First-principles data

compound  symmetry  functional  result
BaRhSi2  Cmcm  DFT-r2SCAN  n(Ba 5p) per atom summed over filled states 6.0; occupied Ba 5p band center relative to the Fermi level -13.74 eV; n(Rh 4d) per atom summed over filled states 8.5; occupied Rh 4d band center relative to the Fermi level -3.17 eV; n(Si 3p) per atom summed over filled states 3.0; occupied Si 3p band center relative to the Fermi level -3.30 eV
MoZn5Al8  I-4m2  DFT-r2SCAN  n(Mo 4d) per atom summed over filled states 6.1; occupied Mo 4d band center relative to the Fermi level -2.19 eV; n(Zn 3d) per atom summed over filled states 9.9; occupied Zn 3d band center relative to the Fermi level -7.80 eV; n(Al 3p) per atom summed over filled states 2.4; occupied Al 3p band center relative to the Fermi level -4.12 eV
monoclinic AgTeSe3  C2/m  r2SCAN+rVV10  n(Se 4p) per atom summed over filled states 4.4; occupied Se 4p band center relative to the Fermi level -3.14 eV
Ba4OI6  P63mc  r2SCAN+rVV10  n(Ba 5p) per atom summed over filled states 6.0; DOS-weighted average of E − E_VBM over occupied Ba 5p states -11.60 eV; n(O 2p) per atom summed over filled states 5.5; DOS-weighted average of E − E_VBM over occupied O 2p states -0.74 eV; n(I 5p) per atom summed over filled states 5.7; DOS-weighted average of E − E_VBM over occupied I 5p states -1.17 eV
Ca2ScZrAs4  P2/m  DFT-r2SCAN  n(Sc 3d) per atom summed over filled states 1.7; n(Zr 4d) per atom summed over filled states 2.8; n(As 4s) per atom summed over filled states 1.7; occupied As 4s band center relative to the Fermi level -9.87 eV; n(As 4p) per atom summed over filled states 4.3; occupied As 4p band center relative to the Fermi level -1.74 eV
tetragonal CaCu3Ga4  P4/mmm  DFT-r2SCAN  n(Cu 3d) per atom summed over filled states 9.7; occupied Cu 3d band center relative to the Fermi level -3.50 eV; n(Ga 4s) per atom summed over filled states 1.2; occupied Ga 4s band center relative to the Fermi level -6.28 eV; n(Ga 4p) per atom summed over filled states 2.3; occupied Ga 4p band center relative to the Fermi level -3.49 eV
monoclinic Ca8Sn2Bi  C2/m  DFT-r2SCAN  n(Sn 5s) per atom summed over filled states 1.7; occupied Sn 5s band center relative to the Fermi level -7.35 eV; n(Sn 5p) per atom summed over filled states 4.5; occupied Sn 5p band center relative to the Fermi level -1.90 eV; n(Bi 6s) per atom summed over filled states 1.9; occupied Bi 6s band center relative to the Fermi level -11.11 eV
monoclinic ordered AgSe0.5S1.5  Cc  DFT-r2SCAN  n(Ag 4d) per atom summed over filled states 9.8; DOS-weighted average of E − E_VBM over occupied Ag 4d states -3.12 eV; n(Se 4p) per atom summed over filled states 3.5; n(S 3p) per atom summed over filled states 4.6; DOS-weighted average of E − E_VBM over occupied S 3p states -3.03 eV
monoclinic Sc6BiAs2Se3  C2/m  DFT-r2SCAN  n(Sc 3d) per atom summed over filled states 1.9; occupied Sc 3d band center relative to the Fermi level -3.08 eV; n(Bi 6s) per atom summed over filled states 1.6; occupied Bi 6s band center relative to the Fermi level -11.57 eV; n(Bi 6p) per atom summed over filled states 4.0; occupied Bi 6p band center relative to the Fermi level -2.89 eV
monoclinic C16H14CdN2O6  C2/c  r2SCAN+rVV10  n(C 2p) per atom summed over filled states 2.7; DOS-weighted average of E − E_VBM over occupied C 2p states -4.93 eV; n(O 2p) per atom summed over filled states 4.9; DOS-weighted average of E − E_VBM over occupied O 2p states -3.26 eV
monoclinic AgRh(SO4)2  C2/m  DFT-r2SCAN  n(O 2p) per atom summed over filled states 4.8; DOS-weighted average of E − E_VBM over occupied O 2p states -4.59 eV
orthorhombic NaBi3O4Br2  Amm2  DFT-r2SCAN  n(Bi 6s) per atom summed over filled states 1.7; DOS-weighted average of E − E_VBM over occupied Bi 6s states -8.24 eV; n(Bi 6p) per atom summed over filled states 1.4; DOS-weighted average of E − E_VBM over occupied Bi 6p states -3.21 eV; n(O 2p) per atom summed over filled states 5.0; DOS-weighted average of E − E_VBM over occupied O 2p states -2.33 eV
triclinic C4H6CdO6  P-1  r2SCAN+rVV10  n(Cd 4d) per atom summed over filled states 10; DOS-weighted average of E − E_VBM over occupied Cd 4d states -5.61 eV; n(H 1s) per atom summed over filled states 0.5; DOS-weighted average of E − E_VBM over occupied H 1s states -6.02 eV; n(C 2p) per atom summed over filled states 2.4; DOS-weighted average of E − E_VBM over occupied C 2p states -4.73 eV
orthorhombic RbY(SeO3)2  Pnma  DFT-r2SCAN  n(O 2p) per atom summed over filled states 4.9; DOS-weighted average of E − E_VBM over occupied O 2p states -2.42 eV
tetragonal CaMgPt2Al  I-4m2  DFT-r2SCAN  n(Pt 5d) per atom summed over filled states 9.3; occupied Pt 5d band center relative to the Fermi level -3.49 eV; n(Al 3p) per atom summed over filled states 2.5; occupied Al 3p band center relative to the Fermi level -3.50 eV
MgNiRh2B  P4/mmm  DFT-r2SCAN  n(Ni 3d) per atom summed over filled states 8.8; occupied Ni 3d band center relative to the Fermi level -1.93 eV; n(Rh 4d) per atom summed over filled states 8.4; occupied Rh 4d band center relative to the Fermi level -2.48 eV; n(B 2p) per atom summed over filled states 2.6; occupied B 2p band center relative to the Fermi level -4.45 eV
FeCoRh4  P4/mmm  DFT-r2SCAN  n(Fe 3d) per atom summed over filled states 6.5; occupied Fe 3d band center relative to the Fermi level -3.65 eV; n(Co 3d) per atom summed over filled states 7.6; occupied Co 3d band center relative to the Fermi level -2.98 eV; n(Rh 4d) per atom summed over filled states 8.3; occupied Rh 4d band center relative to the Fermi level -2.91 eV
La4Pt3Ag  Pmm2  DFT-r2SCAN  n(La 5d) per atom summed over filled states 2.1; occupied La 5d band center relative to the Fermi level -2.42 eV; n(La 4f) per atom summed over filled states 0.2; occupied La 4f band center relative to the Fermi level -2.34 eV; n(Pt 5d) per atom summed over filled states 8.9; occupied Pt 5d band center relative to the Fermi level -3.34 eV
KCeAuSe3  Cmcm  r2SCAN+rVV10  n(K 3p) per atom summed over filled states 6.0; DOS-weighted average of E − E_VBM over occupied K 3p states -13.56 eV; n(Ce 5d) per atom summed over filled states 2.2; n(Ce 4f) per atom summed over filled states 1.1; DOS-weighted average of E − E_VBM over occupied Ce 4f states -0.78 eV; n(Au 5d) per atom summed over filled states 9.6
orthorhombic YbIn2S4  Cccm  DFT-r2SCAN  n(Yb 5d) per atom summed over filled states 1.4; n(Yb 4f) per atom summed over filled states 13.9; DOS-weighted average of E − E_VBM over occupied Yb 4f states -0.05 eV; n(In 5s) per atom summed over filled states 0.9; DOS-weighted average of E − E_VBM over occupied In 5s states -7.78 eV; n(In 5p) per atom summed over filled states 1.5
tetragonal Rh2HfIn  P4/mmm  DFT-r2SCAN  n(Rh 4d) per atom summed over filled states 8.4; occupied Rh 4d band center relative to the Fermi level -3.07 eV; n(Hf 5d) per atom summed over filled states 2.8; occupied Hf 5d band center relative to the Fermi level -3.43 eV; n(In 5s) per atom summed over filled states 1.0; occupied In 5s band center relative to the Fermi level -7.02 eV
tetragonal BaPdAuGaSn  P4/nmm  DFT-r2SCAN  n(Ba 5p) per atom summed over filled states 6.0; occupied Ba 5p band center relative to the Fermi level -13.54 eV; n(Pd 4d) per atom summed over filled states 9.4; occupied Pd 4d band center relative to the Fermi level -3.13 eV; n(Au 5d) per atom summed over filled states 9.7; occupied Au 5d band center relative to the Fermi level -4.79 eV
rhombohedral BaHgCr2O8  R-3  DFT-r2SCAN  n(Ba 5p) per atom summed over filled states 5.9; DOS-weighted average of E − E_VBM over occupied Ba 5p states -10.48 eV; n(Hg 5d) per atom summed over filled states 9.8; DOS-weighted average of E − E_VBM over occupied Hg 5d states -4.48 eV; n(Cr 3d) per atom summed over filled states 3.9; DOS-weighted average of E − E_VBM over occupied Cr 3d states -3.74 eV
tetragonal Th2Zn  I4/mcm  DFT-r2SCAN  n(Th 6d) per atom summed over filled states 3.2; occupied Th 6d band center relative to the Fermi level -1.36 eV; n(Th 5f) per atom summed over filled states 0.4; occupied Th 5f band center relative to the Fermi level -0.80 eV; n(Zn 3d) per atom summed over filled states 9.9; occupied Zn 3d band center relative to the Fermi level -7.16 eV
monoclinic Ti7Br16  P2_1/c  r2SCAN+U+rVV10  n(Ti 3d) per atom summed over filled states 2.6; DOS-weighted average of E − E_VBM over occupied Ti 3d states -1.85 eV; n(Br 4p) per atom summed over filled states 5.4; DOS-weighted average of E − E_VBM over occupied Br 4p states -3.83 eV
tetragonal SrCuIn5  P4/mmm  DFT-r2SCAN  n(Cu 3d) per atom summed over filled states 9.7; occupied Cu 3d band center relative to the Fermi level -3.43 eV; n(In 5s) per atom summed over filled states 1.3; occupied In 5s band center relative to the Fermi level -5.22 eV; n(In 5p) per atom summed over filled states 2.1; occupied In 5p band center relative to the Fermi level -2.89 eV
tetragonal Mn3Pt12Si  P4/mmm  DFT-r2SCAN  n(Mn 3d) per atom summed over filled states 5.5; occupied Mn 3d band center relative to the Fermi level -2.89 eV; n(Pt 5d) per atom summed over filled states 9.0; occupied Pt 5d band center relative to the Fermi level -3.56 eV; n(Si 3p) per atom summed over filled states 2.6; occupied Si 3p band center relative to the Fermi level -5.64 eV
rhombohedral Sc4AgAuGa2  R-3m  DFT-r2SCAN  n(Ga 4s) per atom summed over filled states 1.3; occupied Ga 4s band center relative to the Fermi level -6.54 eV; n(Ga 4p) per atom summed over filled states 2.9; occupied Ga 4p band center relative to the Fermi level -2.25 eV
tetragonal Y2Rh3ZnGa4  P-4m2  DFT-r2SCAN  n(Ga 4s) per atom summed over filled states 1.1; occupied Ga 4s band center relative to the Fermi level -7.03 eV; n(Ga 4p) per atom summed over filled states 2.3; occupied Ga 4p band center relative to the Fermi level -3.16 eV
NdS2  P4/nmm  DFT-r2SCAN  n(Nd 5d) per atom summed over filled states 1.8; n(S 3p) per atom summed over filled states 4.5; occupied S 3p band center relative to the Fermi level -3.03 eV
Na3CuTi3S8  R-3m  DFT-r2SCAN  n(Cu 3d) per atom summed over filled states 9.5; occupied Cu 3d band center relative to the Fermi level -2.64 eV; n(Ti 3d) per atom summed over filled states 2.6; occupied Ti 3d band center relative to the Fermi level -3.51 eV; n(S 3p) per atom summed over filled states 4.8; occupied S 3p band center relative to the Fermi level -3.49 eV
cubic lanthanum gallium garnet  Ia-3d  DFT-r2SCAN  n(La 5d) per atom summed over filled states 1.1; DOS-weighted average of E − E_VBM over occupied La 5d states -2.26 eV; n(La 4f) per atom summed over filled states 0.2; DOS-weighted average of E − E_VBM over occupied La 4f states -1.32 eV; n(Ga 4s) per atom summed over filled states 0.5; DOS-weighted average of E − E_VBM over occupied Ga 4s states -5.29 eV